Zr$_{2}$N$_{2}$Te [No. 194] by r²SCAN => volume 16.8 Å³/atom
Co(BrO$_{4}$)$_{2}$·6H$_{2}$O [No. 164] by r2SCAN+rVV10 => gap slope with pressure -86.0 meV/GPa, theoretical gap slope with log volume 1.46 eV, theoretical least direct gap slope with log volume 1.47 eV, log moment slope with log volume -0.01, hydrostatic bulk modulus 16.9 GPa
MnBC$_{5}$O$_{5}$Cl$_{2}$ [No. 43] by r2SCAN+U+rVV10 => gap slope with pressure -72.1 meV/GPa, theoretical gap slope with log volume 0.78 eV, theoretical least direct gap slope with log volume 0.78 eV, hydrostatic bulk modulus 10.9 GPa
Ba2SrFe2O6 [I4/mmm] by r2SCAN+U => mean Bader charge (Ba) 1.53 e, mean Bader charge (Sr) 1.60 e, mean Bader charge (Fe) 1.76 e, mean Bader charge (O) -1.36 e
Fr$_{3}$Cd$_{2}$Cl$_{7}$ [No. 139] by r2SCAN+rVV10 => field gradient Vzz (Cd) -2.56 ×10²¹ V/m², field gradient's asymmetry (Cd) 0.00
Y$_{2}$ScGaO [No. 123] by r²SCAN => states at the Fermi level 0.69 per eV per atom
Mg$_{3}$In$_{4}$Sn$_{4}$ [No. 12], 119Sn Mössbauer effect by r²SCAN => mean isomer shift against CaSnO3 or SnO2 2.41 mm/s
La$_{2}$Au$_{4}$Zn$_{3}$Ge [No. 115] by r²SCAN => mean Bader charge (La) 1.67 e, mean Bader charge (Au) -1.04 e, mean Bader charge (Zn) 0.27 e, mean Bader charge (Ge) 0.00 e